Computed values

Na2Cu(CO3)2·3H2O (P2_1/c) by r²SCAN+rVV10 → formation enthalpy -1.4 eV atom⁻¹
La4GaCBi (Cmcm) by r2SCAN → formation enthalpy -0.6 eV atom⁻¹